DFT results

[r2SCAN ΔSCF on r2SCAN+rVV10 geometries] p(2×1)-O/Mo(110) (0.5 ML, threefold hollow), surface Mo atom (bonded to 2 O and 10 Mo, and to C of the adsorbate; 1.0 Å below the adsorbate-free surface's top heavy atom) beside intact adsorbed tricarbonyl(1,3-cyclohexadiene)ruthenium, coverage 0.89 × 10¹⁴ cm⁻² (remark: its lab check passed, but had no case like this; at best metastable, as a reacted form is lower): Mo 3d5/2 XPS peak position on a Fermi-referenced binding-energy scale calibrated with one measured line = 228.22 eV, molybdenum 3d5/2 core-electron binding energy shift (ΔCEBE) from the same level in the substrate = 0.33 eV, Mo 3d5/2 CLS in the initial-state approximation, relative to the substrate peak = 0.39 eV, final-state (screening) contribution to the Mo 3d5/2 binding energy shift from the substrate line = -0.06 eV